Simulation summary

Q: What does DFT (r2SCAN) give for ScAlNb₂O₈ in C222, No. 21 (+3.6% biaxial strain parallel to (010))?
A: The a-axis length is 5.666 angstrom, the cell parameter along the b axis is 9.446 angstrom, the c lattice constant is 5.679 angstrom, the density is 4.215 g cm⁻³, the mean nearest-neighbour distance is 1.986 angstrom and the shortest Sc–X distance (X in the first shell) is 2.085 angstrom.